1. dimerized Si(100) slab (2×1 reconstruction, one terminal H per dimer atom), band of the bend of SiH bonded to three Si (4 modes per cell) at the reacting site before the step Si-H* + MoO2Cl2 → Si-MoO2Cl* + HCl, cell area 1.2 nm²: r2SCAN+rVV10 (remark: not checked against measurements; this method's intensities are noisy on Si and Ge, and weak ones by twofold or more) absolute IR intensity A per cell (E-field perpendicular to the surface) 1.1 km/mol
2. (101) surface of α-cristobalite SiO$_{2}$ with 4.9 Q³ silanols/nm², band of the umbrella of SiH3 bonded to O (mixed with the Si-O stretch of O bonded to Hf and Si; antisymmetric Hf-O stretch of O bonded to Hf and Si; the higher in wavenumber of 2 such; one mode per cell) at the reacting site after the step Hf-O-H* + SiH3(NiPr2) → Hf-O-SiH3* + HNiPr2 (earlier: HfCl4 binds at O-H and loses Cl as HCl, then H2O replaces the grafted group's Cl with OH, releasing HCl (three times)), cell area 1.6 nm²: rev-vdW-DF2 (remark: not checked against measurements; the product may have lower forms) absolute IR intensity A per cell (E-field perpendicular to the surface) 340 km/mol